4H-SiC (space group P6_3mc), F interstitial defect next to a C self-interstitial (F_i–C_i), in its lowest form at each charge | DD-r2SCAN (remark: not checked against measurements) | lowest principal value of the elastic dipole (positive if it expands the crystal) (charge -2, Fermi level at the valence band top): 21.6 eV | middle principal value of the elastic dipole (positive if it expands the crystal) (charge -2, Fermi level at the valence band top): 24.7 eV | highest principal value of the elastic dipole (positive if it expands the crystal) (charge -2, Fermi level at the valence band top): 33.6 eV
indium zinc oxide (amorphous, 1 In per 1 Zn), Zn atom (bonded to 4 O; 3.08 Å from the defect) at an O vacancy holding one H (charge +1; as H on metal; the missing O was bonded to 1 In and 3 Zn; nearest metals In at 1.8 Å, Zn at 2.1 Å, Zn at 2.3 Å, Zn at 3.1 Å and Zn at 3.3 Å) | r2SCAN meta-GGA (remark: such values missed their lab check; a learned potential made the glass; includes a lasting rearrangement of the glass) | quadrupole coupling C_Q of ⁶⁷Zn: 50.6 MHz | field-gradient asymmetry η: 0.23
the reaction cyclo[CCCH2CH2CHCHCH2CH2]* + O* → cyclo[CCCH2CH2CCHCH2CH2]* + OH* on Ir(100) | rev-vdW-DF2 (remark: not checked against measurements) | reaction energy (each species adsorbed separately): -0.47 eV
Ta(110) (clean surface), ordered monolayer of the carboxylic acid C12H22O2 (R-COOH → RCOO* + ½ H2, R = undec-10-enyl), 5.21 molecules per nm², 2 per cell | rev-vdW-DF2 (remark: this kind of calculation missed its lab check; such changes were mostly too negative; a carboxylate has bent over, and binds through its carbon too) | change in work function on coating: -0.99 eV
gaseous Si(OMe)3(dmae), name: (2-dimethylaminoethoxy)trimethoxysilane | binary-encounter-Bethe (BEB) theory on Hartree-Fock orbitals with an ωB97M-V threshold (remark: not checked against measurements) | total electron-impact ionization cross section at 70 eV: 28.5 Å² | total electron-impact ionization cross section at 100 eV: 28.5 Å² | total electron-impact ionization cross section at 200 eV: 23.5 Å² | total electron-impact ionization cross section at 500 eV: 14.1 Å² | total electron-impact ionization cross section at 1000 eV: 8.65 Å²
amorphous In-Ga oxide (In:Ga = 1:1), O atom (bonded to 3 In; 3.09 Å from the defect) at interstitial H (charge -1; as a hydroxyl; nearest metals Ga at 2.4 Å, Ga at 2.6 Å, Ga at 2.6 Å, In at 2.7 Å and In at 3.4 Å) | LAK on r2SCAN geometries (remark: such values missed their lab check; a learned potential made the glass; metals trap two of the electrons, and in HSE06 such forms are almost never as stable as charge +1) | quadrupole coupling C_Q of ¹⁷O: 3.85 MHz
clean C54-TiSi2(001) slab, F atom (bonded to C, and to Ti of the surface) of intact adsorbed CF3, coverage 0.64 per nm² | RPBE ΔSCF on r2SCAN+rVV10 geometries (remark: its lab check passed, but had no case like this; the thin slab distorts; the surface is metastable, as it has a lower form) | core-level F 1s binding energy (from the Fermi level, calibrated to one measured line): 687.11 eV
CH3 adsorbed on Al/Ni-terminated NiAl(110) precovered with 3.2 Al(CH3) per nm², 0.94 nm² cell | rev-vdW-DF2 | shortest bond from adsorbate C to surface Al: 2.10 Å | shortest bond from adsorbate C to surface Ni: 2.30 Å | longest C-H bond length within the adsorbate: 1.12 Å
Si (space group Fd-3m), Ta on Si's site at the 90° Shockley partial, Burgers vector 1/6⟨112⟩, line along ⟨110⟩, glide plane (111), core structure: glide set, with the double-period reconstruction, one defect per 15.4 Å of line | r2SCAN meta-GGA | distance from Ta to its nearest atom (in the bulk, charge 0): 2.50 Å | Löwdin charge of Ta (in the bulk, charge 0): 0.65 e | Hirshfeld moment of Ta (in the bulk, charge 0): 0.65 μB | relaxation volume (in the bulk, charge 0): 9.9 Å³
gaseous SbH2(NHtBu), name: (tert-butylamido)dihydridoantimony | binary-encounter-Bethe (BEB) theory on G0W0 levels//ωB97X-D3(BJ) (remark: not checked against measurements) | electron-impact ionization rate coefficient (Maxwellian electrons, kT = 2 eV): 6.5e-16 m³/s | electron-impact ionization rate coefficient (Maxwellian electrons, kT = 3 eV): 4.8e-15 m³/s | electron-impact ionization rate coefficient (Maxwellian electrons, kT = 5 eV): 3e-14 m³/s | electron-impact ionization rate coefficient (Maxwellian electrons, kT = 10 eV): 1.5e-13 m³/s
the reaction 11/3 Al(CH3CH(CH2)CH3)3(g) + 1/2 [NiCl2]2(g) → NiAl3(s) + 2/3 AlCl3(g) + 11 CH3C(CH2)CH3(g) + 11/2 H2(g) | ωB97M(2) with measured sublimation enthalpies and rev-vdW-DF2's formation energy of the solid (remark: the same calculation in ωB97M-V missed its lab check) | reaction enthalpy at 298 K: 3.43 eV
Nb_5 cluster on the clean wurtzite ZnO(10-10) surface, lowest form found, unreacted with the surface | r2SCAN+rVV10 (remark: this method missed its lab check; a larger cell may hold a lower, longer shape; rests on an intact structure that is metastable against reacting with the surface; the flat form isn't level) | binding energy per atom against isolated adatoms (positive if bound): 1.46 eV | energy to detach one atom as an isolated adatom: 1.72 eV | energy per atom relative to the bulk metal: 1.87 eV | binding energy per atom against free atoms (positive if bound): 4.89 eV | energy to split into adsorbed clusters of 3 and 2 atoms: 1.16 eV
indium zinc oxide (amorphous, 2 In per 1 Zn), In atom (bonded to 5 O and 1 H; to 6 O without the defect; 2.20 Å from the defect) at an O vacancy holding one H (charge +1; as H on metal; the missing O was bonded to 4 In; nearest metals In at 2.1 Å, In at 2.2 Å, In at 2.4 Å, In at 2.8 Å and Zn at 3.7 Å) | r2SCAN meta-GGA (remark: not checked against measurements; a learned potential made the glass; the structure isn't a minimum in HSE06; without the cell's charged background, about 0.2 eV higher per unit of positive charge; with the core hole its sign may differ) | initial-state In 1s binding-energy shift (relative to its element's mean in the defect-free film): 0.32 eV | initial-state In 1s binding-energy shift (relative to the same atom without the defect): 0.21 eV
Al replacing W at the coincidence heterointerface of the tetragonal polymorph of WSi2, (110) face, and the Ti-terminated (111) face of TiN, one solute atom per 0.71 nm², matched at 4:9 surface cells, rotated by 0.2°, TiN strained by 1.2% and 0.4% | r2SCAN meta-GGA (remark: not checked against measurements; an idealized interface, with no sites tried inside the TiN; the conductor would break within itself first) | free-surface segregation energy from a substitutional site in bulk WSi2 (negative if bound) (solute on the WSi2 fracture surface): -3.37 eV
O vacancy near the interface between amorphous HfO2 and monolayer MoS2, HfO2 on top, 2.1 Å into the amorphous HfO2 from interface 1, total charge +1, reaction: H in the O vacancy → the vacancy + H on a nearby anion | r2SCAN+rVV10 + harmonic transition-state theory (remark: one path at one site in one model; may include a change elsewhere in the stack; only H's modes are counted; no tunnelling; not checked against measurements) | kinetic isotope effect on the forward rate, hydrogen over deuterium (at 125 °C): 1.8 | kinetic isotope effect on the forward rate, hydrogen over deuterium (at 400 °C): 1.6
the reactant complex of the gas-phase ligand exchange MoH2(O)Cl2 + BH3 → MoH3(O)Cl + BH2Cl, singlet | r2SCAN-D4//ωB97X-D3(BJ) (remark: not checked against measurements) | enthalpy at 298 K relative to the separated reactants: -84.7 kJ/mol